amorphous SiO2/largely crystalline HfO2 with a mixed oxide layer of 75% Th and 25% B by DFT-r2SCAN (remark: a learned potential made the glass) → Vth change -0.376 V, additional thickness 2.928 Å, ΔE per cation vs. crystalline oxide 0.416 eV
amorphous SiO2/largely crystalline HfO2 with a mixed oxide layer of 75% Ti and 25% Mo by DFT-r2SCAN (remark: a learned potential made the glass) → Vth change -0.128 V, additional thickness 2.980 Å, ΔE per cation vs. crystalline oxide 0.109 eV
amorphous SiO2/largely crystalline HfO2 with an oxide layer of 75% Ti and 25% Ta by DFT-r2SCAN (remark: a learned potential made the glass) → Vth change -0.002 V, additional thickness 2.678 Å, ΔE per cation vs. crystalline oxide 0.156 eV
amorphous SiO2/largely crystalline HfO2 with a mixed oxide layer of 75% Ga and 25% Sc by DFT-r2SCAN (remark: a learned potential made the glass) → Vth change 0.043 V, additional thickness 2.085 Å, ΔE per cation vs. crystalline oxide 0.265 eV
amorphous SiO2/largely crystalline HfO2 with a mixed oxide layer of 50% Rb and 50% Sr at 10.9×10¹⁴ cations/cm² by DFT-r2SCAN (remark: a learned potential made the glass; this method failed its lab check) → Vth change -2.360 V, additional thickness 4.044 Å, ΔE per cation vs. crystalline oxide -1.175 eV
amorphous SiO2/largely crystalline HfO2 with an oxide layer of Nd (dose 3.6×10¹⁴ cations/cm²) by DFT-r2SCAN (remark: a learned potential made the glass; this method failed its lab check) → Vth change -0.300 V, additional thickness 1.383 Å, ΔE per cation vs. crystalline oxide -0.453 eV
a-SiO2/largely crystalline HfO2 stack with a dipole layer of YbO_x by DFT-r2SCAN (remark: a learned potential made the glass) → Vth change -0.272 V, additional thickness 2.477 Å, ΔE per cation vs. crystalline oxide 0.145 eV
amorphous SiO2/largely crystalline HfO2 with a mixed oxide layer of 75% Sr and 25% Lu by DFT-r2SCAN (remark: a learned potential made the glass) → Vth change -1.041 V, additional thickness 2.525 Å, ΔE per cation vs. crystalline oxide -0.833 eV
amorphous SiO2/largely crystalline HfO2 with a mixed oxide layer of 50% Ba and 50% Rb by DFT-r2SCAN (remark: a learned potential made the glass) → Vth change -1.640 V, additional thickness 3.040 Å, ΔE per cation vs. crystalline oxide -1.590 eV
amorphous SiO2/largely crystalline HfO2 with a mixed oxide layer of 75% B and 25% Lu by DFT-r2SCAN (remark: a learned potential made the glass) → Vth change -0.133 V, additional thickness 2.232 Å, ΔE per cation vs. crystalline oxide 0.107 eV
amorphous SiO2/largely crystalline HfO2 with an oxide layer of 50% In and 50% Sn by DFT-r2SCAN (remark: a learned potential made the glass) → Vth change -0.106 V, additional thickness 2.532 Å, ΔE per cation vs. crystalline oxide 0.599 eV
amorphous SiO2/largely crystalline HfO2 with an oxide layer of 75% Ti and 25% Be by DFT-r2SCAN (remark: a learned potential made the glass) → Vth change -0.066 V, additional thickness 2.109 Å, ΔE per cation vs. crystalline oxide 0.239 eV